Calculated properties

* P impurity at the bcc W Σ5 (310)[001] symmetric tilt GB, interstitial solute, 1.26×10¹⁴ atoms/cm²: r2SCAN + Landauer transport (remark: this method missed its lab check on pure metals' clean boundaries; may not be converged) additional specific resistance due to the solute 0.050 fΩ m², specific resistance 1.18 fΩ m², mean probability of electron backscattering at the interface 50.7 %, Landauer conductance per unit cross-sectional area 0.4292 ×10¹⁵ S/m²
* Mg substituting for Sc at the Σ5 (310)[001] symmetric tilt grain boundary in L12 Al3Sc, 1.89 solutes per nm² of boundary: LAK + Landauer transport (remark: the same calculation in r2SCAN missed its lab check on pure metals' clean boundaries; may not be converged) additional specific resistance due to the solute -0.040 fΩ m², specific resistance 1.77 fΩ m², mean probability of electron backscattering at the interface 50.5 %, Landauer conductance per unit cross-sectional area 0.2859 ×10¹⁵ S/m²